## Tl₂PbZrSe₄ (space group C2/c), (100)-oriented surface
r²SCAN+rVV10 results
remark: may be polar
E_surf: 0.7 J/m2

## Sc₅O₆ (space group C2/m)
r2SCAN meta-GGA results
ΔE_f: -3.4 eV atom⁻¹

## Cr₄SiS₈ (space group F4̄3m)
r2SCAN meta-GGA results
volume per atom: 18 Å^3/atom

## zinc diphosphide (space group P6₃/mmc)
optB86b-vdW results
ΔE_f: 0.1 eV atom⁻¹
measured: ZnP2 (phase not stated): formation enthalpy = -101.7 kJ/mol (298 K, relative to white phosphorus)